Calculated properties

compound; space group; system; functional; result
CaNiBr6; R-3; -; PBEsol; formation energy -0.95 eV/atom
tetragonal Ta₂MoGa₂ intermetallic; P4/mbm; -; r²SCAN; "lattice constant a 6.727 Å; lattice constant c 3.532 Å; density 12.41 g/cm³; mean distance to the nearest neighbour 2.535 Å"
monoclinic SnCd₂Ag₄GeS₈; Pm; at a pressure of 1.5 GPa; r²SCAN; "longest distance from Ag to its first shell of neighbours 2.558 Å; change in volume -2.464 %"
monoclinic calcium bismuth niobium oxide Ca₂BiNbO₆; C2/m; uniaxial [010] strain of -2%; PBEsol; "hole mass (harmonic mean over directions) 0.530 m_e; energy relative to the unstrained cell 2.839 meV/atom; uniaxial stress, positive in tension -3.078 GPa"
orthorhombic CAuClSe; Cmcm; (010) in-plane biaxial strain of -0.5%; TASK; hole mass (harmonic mean over directions) 1.299 m_e
trigonal Ge₃Sn₈C; P3m1; (0001) in-plane biaxial strain of -1.5%; AM05; density of states within about 0.4 eV of the Fermi level 0.164 states/eV per atom
tetragonal magnesium cadmium zinc selenide MgCdZn₂Se₄; I4̄m2; -; r²SCAN; density of states within about 0.2 eV of the Fermi level 0.152 states/eV per atom
rhombohedral magnesium nickel oxide Mg₅Ni₃O₈; R3̄m; parallel spins; WC; largest spin moment on one atom 1.564 μB
rhombohedral Zr₇HfC₄P; R3m; -; LAK; calculated band gap 0.00 eV
orthorhombic AlNbO₄ (aluminium niobate); Cmcm; -; BLYP; calculated smallest direct gap 3.817 eV
monoclinic Fe₅Ga intermetallic; C2/m; treated as non-magnetic; LDA; calculated band gap 0.00 eV
La2FeGaC; P4/mmm; -; vdW-DF2; volume 23.0 Å³/atom
cubic Sc₂IrCu intermetallic; Fm3̄m; -; HSE06; "density of states within about 0.2 eV of the Fermi level 0.432 states/eV per atom; mean Fermi velocity 5.988 10⁵ m/s; shear modulus (Hill average) 48.97 GPa; Young's modulus (Hill average) 130.7 GPa; elastic constant C11 180.7 GPa; elastic constant C12 107.4 GPa"
rhombohedral Sc₂Pd₄ZnIn intermetallic; R3̄m; -; r²SCAN; density of states within about 0.2 eV of the Fermi level 0.507 states/eV per atom
rhombohedral cesium technetium fluoride CsTcF₆; R3̄m; (0001) in-plane biaxial strain of -3%; PBEsol+DMFT; "largest lasting moment of a d shell in the paramagnet 1.809 μB; largest instantaneous moment of a d shell 2.152 μB"
tetragonal YScZn₆ intermetallic; P4/mmm; -; LDA; volume 16.6 Å³/atom